First-principles data

According to r2SCAN on HSE06 geometries, an O interstitial defect neighboring Si-site P in beta-Si3N4 (charge 0, spin 1/2, about Cs symmetry, nucleus: N with 3 Si at 1.73 Å, 2.8 Å from the atom with the most spin, mean of 2 alike) (remark: in a test radical the isotropic part was over 25% off the all-electron value) has an isotropic part of the nitrogen-14 hyperfine tensor of 1.60 MHz and a ¹⁴N dipolar HFCC A_dip (A∥ = A_iso + 2A_dip) of 1.22 MHz. According to DD-PBE0 on HSE06 geometries, an O interstitial defect in hexagonal GaN (charge -1, spin 1/2, about Cs symmetry, nucleus: N with 4 Ga at 1.91 to 2.00 Å, 2.55 Å from the atom with the most spin) (remark: this charge is never the stable one) has an isotropic part of the nitrogen-14 hyperfine tensor of 26.2 MHz, a ¹⁴N dipolar HFCC A_dip (A∥ = A_iso + 2A_dip) of 4.79 MHz, a ¹⁴N quadrupole coupling constant e²qQ/h of -0.54 MHz and a N↑ − N↓ in the atom's Voronoi cell of 0.092 electrons.